Task: estimate the transition-state theory on HSE06-D3(BJ)//r2SCAN+rVV10 result for the reaction [C4H10O2Si]H* + Hf(NMe2)4 → [C4H10O2Si]Hf(NMe2)3* + HNMe2 (Hf(NMe2)4 = tetrakis(dimethylamido)hafnium) at a full inhibitor layer of butyltrihydroxysilane (bound by Si(nBu)(OH)3 + H* → SiC4H11O2* + H2O; 2.8 per nm²) on amorphous SiO2 with 4.1 OH per nm² (1.45 nm² cell, gas at 10 Pa) (remark: not checked against measurements; an upper limit; one patch of a glass that a learned potential made; the slab has a lower form; with estimated vibrations).
Answer: log10 of the net rate per site in s⁻¹ at 150 °C, ignoring competing reactions 4.1, log10 of the net rate per site in s⁻¹ at 250 °C, ignoring competing reactions 4.1 and log10 of the net rate per site in s⁻¹ at 350 °C, ignoring competing reactions 4.0

Task: estimate the transition-state theory on HSE06-D3(BJ)//r2SCAN+rVV10 result for the reaction [C8H17O3P]H* + MoCl5 → [C8H17O3P]MoCl4* + HCl at a full inhibitor layer of octylphosphonic acid (bound by OctPO3H2 + NH2* → PC8H18O3* + NH3; 4.3 per nm²), less one molecule per cell, on amorphous Si₃N₄ surface with 4.3 NH₂ nm⁻² and 4.3 NH nm⁻² (1.16 nm² cell, gas at 10 Pa) (remark: not checked against measurements; a chelated product may be lower; an unconfirmed saddle; its edge-sharing tetrahedra may be unusually reactive; one patch of a glass that a learned potential made; the reference layer relaxed to a lower form; the separated products may be too high; the slab has a lower form; with estimated vibrations).
Answer: log10 of the net rate per site in s⁻¹ at 250 °C, ignoring competing reactions -6.0, log10 of the net rate per site in s⁻¹ at 400 °C, ignoring competing reactions -4.9 and log10 of the net rate per site in s⁻¹ at 550 °C, ignoring competing reactions -4.1